{"compound": "non-crystalline In–Ga–Zn oxide with [In]:[Ga]:[Zn] = 1:1:2", "system": "Zn atom (bonded to 4 O; 2.52 Å from the defect) at interstitial H (charge -1; as a hydroxyl; nearest metals Zn at 2.5 Å, Ga at 2.5 Å, Zn at 2.6 Å, Ga at 2.7 Å and Zn at 2.8 Å)", "method": "DFT-r2SCAN", "remark": "not checked against measurements; a learned potential made the glass; metals trap two of the electrons, and in HSE06 such forms are almost never as stable as charge +1; includes a lasting rearrangement of the glass; without the cell's charged background, about 0.2 eV higher per unit of positive charge; with the core hole its sign may differ", "Zn 1s binding energy shift in the initial-state approximation, relative to the Zn mean in the pristine film [eV]": -0.36, "Zn 1s binding energy shift without final-state effects, relative to the same atom in the absence of the defect [eV]": 0.08}
{"compound": "non-crystalline In–Ga–Zn oxide with [In]:[Ga]:[Zn] = 3:1:1", "system": "Zn atom (bonded to 4 O; 3.83 Å from the defect) at interstitial H (charge -1; as H on metal; nearest metals In at 1.9 Å, In at 1.9 Å, Ga at 3.2 Å, Ga at 3.3 Å and Ga at 3.3 Å)", "method": "DFT-r2SCAN", "remark": "not checked against measurements; a learned potential made the glass; usually not the lowest form at this charge; without the cell's charged background, about 0.2 eV higher per unit of positive charge; with the core hole its sign may differ", "Zn 1s binding energy shift in the initial-state approximation, relative to the Zn mean in the pristine film [eV]": -0.55, "Zn 1s binding energy shift without final-state effects, relative to the same atom in the absence of the defect [eV]": -0.06}
{"compound": "amorphous indium zinc oxide with an atomic In:Zn ratio of 1:5", "system": "Zn atom (bonded to 4 O; 3.52 Å from the defect) at an O vacancy with one H 2.7 Å away (charge -1; as H on metal; the missing O was bonded to 4 Zn; the metals nearest to the vacant site are Zn at 1.6 Å, Zn at 1.7 Å, Zn at 1.7 Å, Zn at 2.8 Å and Zn at 3.1 Å)", "method": "DFT-r2SCAN", "remark": "not checked against measurements; a learned potential made the glass; metals trap two of the electrons, and in HSE06 such forms are almost never as stable as charge +1; without the cell's charged background, about 0.2 eV higher per unit of positive charge; with the core hole its sign may differ", "Zn 1s binding energy shift in the initial-state approximation, relative to the Zn mean in the pristine film [eV]": -0.08, "Zn 1s binding energy shift without final-state effects, relative to the same atom in the absence of the defect [eV]": -0.09}
{"compound": "amorphous indium zinc oxide with an atomic In:Zn ratio of 1:2", "system": "Zn atom (with a share of the trapped electrons; neighbours O at 1.93 and 1.97 Å; nearest metal Zn at 2.47 Å; 1.83 Å from the defect) at an O vacancy (charge 0; the missing O was bonded to 5 Zn; nearest metals Zn at 1.7 Å, Zn at 1.8 Å, Zn at 2.0 Å, Zn at 2.1 Å and Zn at 2.5 Å)", "method": "DFT-r2SCAN", "remark": "not checked against measurements; a learned potential made the glass; it may ionize in a larger cell; with the core hole its sign may differ", "Zn 1s binding energy shift in the initial-state approximation, relative to the Zn mean in the pristine film [eV]": 1.04, "Zn 1s binding energy shift without final-state effects, relative to the same atom in the absence of the defect [eV]": 0.29}
{"compound": "amorphous InGaZnO4 of low density (5.24 g/cm³)", "system": "Zn atom (with a share of the trapped electrons; neighbours O at 1.89 and 1.95 Å; nearest metal Zn at 2.56 Å; 1.77 Å from the defect) at an O vacancy with one H 3.7 Å away (charge -1; as H on metal; the missing O was bonded to 1 In and 2 Zn; the metals nearest to the vacant site are In at 1.7 Å, Zn at 1.8 Å, Zn at 1.9 Å, Zn at 2.5 Å and Zn at 3.2 Å)", "method": "DFT-r2SCAN", "remark": "not checked against measurements; a learned potential made the glass; metals trap two of the electrons, and in HSE06 such forms are almost never as stable as charge +1; without the cell's charged background, about 0.2 eV higher per unit of positive charge; with the core hole its sign may differ", "Zn 1s binding energy shift in the initial-state approximation, relative to the Zn mean in the pristine film [eV]": 0.95, "Zn 1s binding energy shift without final-state effects, relative to the same atom in the absence of the defect [eV]": 0.95}
{"compound": "amorphous Ga-Zn oxide (Ga:Zn = 1:5)", "system": "Zn atom (bonded to 4 O and 1 H; to 4 O without the defect; 1.78 Å from the defect) at interstitial H (charge -1; as H on metal; nearest metals Zn at 1.8 Å, Zn at 1.8 Å, Zn at 2.6 Å, Zn at 2.8 Å and Zn at 2.8 Å)", "method": "DFT-r2SCAN", "remark": "not checked against measurements; a learned potential made the glass; usually not the lowest form at this charge; without the cell's charged background, about 0.2 eV higher per unit of positive charge; with the core hole its sign may differ", "Zn 1s binding energy shift in the initial-state approximation, relative to the Zn mean in the pristine film [eV]": -0.08, "Zn 1s binding energy shift without final-state effects, relative to the same atom in the absence of the defect [eV]": -0.08}
{"compound": "non-crystalline In–Ga–Zn oxide with [In]:[Ga]:[Zn] = 2:1:2", "system": "Zn atom (bonded to 4 O; 3.40 Å from the defect) at interstitial H (charge -1; as H on metal; nearest metals Ga at 1.6 Å, Ga at 1.9 Å, Zn at 3.1 Å, In at 3.1 Å and Ga at 3.4 Å)", "method": "DFT-r2SCAN", "remark": "not checked against measurements; a learned potential made the glass; usually not the lowest form at this charge; includes a lasting rearrangement of the glass; without the cell's charged background, about 0.2 eV higher per unit of positive charge; with the core hole its sign may differ", "Zn 1s binding energy shift in the initial-state approximation, relative to the Zn mean in the pristine film [eV]": 0.47, "Zn 1s binding energy shift without final-state effects, relative to the same atom in the absence of the defect [eV]": 0.44}
{"compound": "non-crystalline In–Ga–Zn oxide with [In]:[Ga]:[Zn] = 3:1:2", "system": "Zn atom (bonded to 4 O; 3.00 Å from the defect) at an O vacancy with one H 4.0 Å away (charge -1; as H on metal; the missing O was bonded to 2 In and 2 Zn; the metals nearest to the vacant site are In at 1.3 Å, In at 1.7 Å, In at 2.8 Å, Zn at 3.8 Å and Ga at 3.8 Å)", "method": "DFT-r2SCAN", "remark": "not checked against measurements; a learned potential made the glass; metals trap two of the electrons, and in HSE06 such forms are almost never as stable as charge +1; without the cell's charged background, about 0.2 eV higher per unit of positive charge; with the core hole its sign may differ", "Zn 1s binding energy shift in the initial-state approximation, relative to the Zn mean in the pristine film [eV]": -0.56, "Zn 1s binding energy shift without final-state effects, relative to the same atom in the absence of the defect [eV]": 0.07}
{"compound": "non-crystalline In–Ga–Zn oxide with [In]:[Ga]:[Zn] = 1:3:2", "system": "Zn atom (bonded to 4 O; 3.09 Å from the defect) at an O vacancy holding one H (charge -1; as H on metal; the missing O was bonded to 2 Ga and 2 Zn; nearest metals Ga at 1.8 Å, Zn at 2.2 Å, Ga at 2.4 Å, Zn at 3.3 Å and Ga at 3.6 Å)", "method": "DFT-r2SCAN", "remark": "not checked against measurements; a learned potential made the glass; metals trap two of the electrons, and in HSE06 such forms are almost never as stable as charge +1; without the cell's charged background, about 0.2 eV higher per unit of positive charge; with the core hole its sign may differ", "Zn 1s binding energy shift in the initial-state approximation, relative to the Zn mean in the pristine film [eV]": 0.23, "Zn 1s binding energy shift without final-state effects, relative to the same atom in the absence of the defect [eV]": 0.04}
{"compound": "amorphous In-Ga-Zn oxide (In:Ga:Zn = 2:1:3)", "system": "Zn atom (bonded to 5 O; 2.56 Å from the defect) at interstitial H (charge +1; as a hydroxyl; nearest metals In at 2.4 Å, Zn at 2.4 Å, Zn at 2.5 Å, Zn at 2.6 Å and Zn at 2.7 Å)", "method": "DFT-r2SCAN", "remark": "not checked against measurements; a learned potential made the glass; without the cell's charged background, about 0.2 eV higher per unit of positive charge; with the core hole its sign may differ", "Zn 1s binding energy shift in the initial-state approximation, relative to the Zn mean in the pristine film [eV]": -0.48, "Zn 1s binding energy shift without final-state effects, relative to the same atom in the absence of the defect [eV]": 0.09}
{"compound": "amorphous indium zinc oxide with an atomic In:Zn ratio of 1:3", "system": "Zn atom (bonded to 4 O; 3.15 Å from the defect) at interstitial H (charge -1; as H on metal; nearest metals Zn at 1.6 Å, Zn at 2.4 Å, Zn at 2.4 Å, Zn at 2.7 Å and Zn at 3.2 Å)", "method": "DFT-r2SCAN", "remark": "not checked against measurements; a learned potential made the glass; usually not the lowest form at this charge; includes a lasting rearrangement of the glass; without the cell's charged background, about 0.2 eV higher per unit of positive charge; with the core hole its sign may differ", "Zn 1s binding energy shift in the initial-state approximation, relative to the Zn mean in the pristine film [eV]": -0.19, "Zn 1s binding energy shift without final-state effects, relative to the same atom in the absence of the defect [eV]": 0.11}
{"compound": "amorphous indium zinc oxide with an atomic In:Zn ratio of 1:1", "system": "Zn atom (bonded to 3 O and 1 H; to 4 O without the defect; 1.73 Å from the defect) at an O vacancy holding one H (charge +1; as H on metal; the missing O was bonded to 1 In and 2 Zn; nearest metals Zn at 1.7 Å, Zn at 1.9 Å, In at 2.2 Å, Zn at 3.3 Å and Zn at 3.5 Å)", "method": "DFT-r2SCAN", "remark": "not checked against measurements; a learned potential made the glass; without the cell's charged background, about 0.2 eV higher per unit of positive charge; with the core hole its sign may differ", "Zn 1s binding energy shift in the initial-state approximation, relative to the Zn mean in the pristine film [eV]": 1.02, "Zn 1s binding energy shift without final-state effects, relative to the same atom in the absence of the defect [eV]": 1.08}
{"compound": "non-crystalline In–Ga–Zn oxide with [In]:[Ga]:[Zn] = 1:2:1", "system": "Zn atom (neighbours O at 1.95, 1.99, 2.13 and 2.28 Å; H at 1.69 Å; nearest metal Ga at 2.79 Å; 1.69 Å from the defect) at interstitial H (charge -1; as H on metal; nearest metals Zn at 1.7 Å, Ga at 1.9 Å, Zn at 2.4 Å, Ga at 2.5 Å and In at 3.4 Å)", "method": "DFT-r2SCAN", "remark": "not checked against measurements; a learned potential made the glass; usually not the lowest form at this charge; without the cell's charged background, about 0.2 eV higher per unit of positive charge; with the core hole its sign may differ", "Zn 1s binding energy shift in the initial-state approximation, relative to the Zn mean in the pristine film [eV]": 0.17, "Zn 1s binding energy shift without final-state effects, relative to the same atom in the absence of the defect [eV]": 0.23}
{"compound": "amorphous Ga-Zn oxide (Ga:Zn = 1:1)", "system": "Zn atom (neighbours O at 1.90, 2.03, 2.04 and 2.05 Å; nearest metal Zn at 2.79 Å; 3.89 Å from the defect) at interstitial H (charge +1; as a hydroxyl; nearest metals Ga at 2.4 Å, Zn at 2.6 Å, Ga at 3.2 Å, Zn at 3.4 Å and Zn at 3.6 Å)", "method": "DFT-r2SCAN", "remark": "not checked against measurements; a learned potential made the glass; includes a lasting rearrangement of the glass; without the cell's charged background, about 0.2 eV higher per unit of positive charge; with the core hole its sign may differ", "Zn 1s binding energy shift in the initial-state approximation, relative to the Zn mean in the pristine film [eV]": 0.04, "Zn 1s binding energy shift without final-state effects, relative to the same atom in the absence of the defect [eV]": -0.65}
{"compound": "non-crystalline In–Ga–Zn oxide with [In]:[Ga]:[Zn] = 1:3:6", "system": "Zn atom (bonded to 4 O; 3.26 Å from the defect) at interstitial H (charge -1; as H on metal; nearest metals Zn at 1.7 Å, Zn at 1.7 Å, Zn at 3.1 Å, Zn at 3.1 Å and Zn at 3.3 Å)", "method": "DFT-r2SCAN", "remark": "not checked against measurements; a learned potential made the glass; usually not the lowest form at this charge; without the cell's charged background, about 0.2 eV higher per unit of positive charge; with the core hole its sign may differ", "Zn 1s binding energy shift in the initial-state approximation, relative to the Zn mean in the pristine film [eV]": -0.32, "Zn 1s binding energy shift without final-state effects, relative to the same atom in the absence of the defect [eV]": -0.04}
{"compound": "amorphous gallium zinc oxide with an atomic Ga:Zn ratio of 1:2", "system": "Zn atom (bonded to 4 O; to 3 O without the defect; 2.51 Å from the defect) at an O vacancy holding one H (charge -1; as H on metal; the missing O was bonded to 3 Ga; nearest metals Ga at 1.5 Å, Ga at 1.9 Å, Ga at 2.0 Å, Zn at 2.5 Å and Zn at 3.4 Å)", "method": "DFT-r2SCAN", "remark": "not checked against measurements; a learned potential made the glass; it may ionize in a larger cell; metals trap two of the electrons, and in HSE06 such forms are almost never as stable as charge +1; without the cell's charged background, about 0.2 eV higher per unit of positive charge; with the core hole its sign may differ", "Zn 1s binding energy shift in the initial-state approximation, relative to the Zn mean in the pristine film [eV]": 0.23, "Zn 1s binding energy shift without final-state effects, relative to the same atom in the absence of the defect [eV]": -0.35}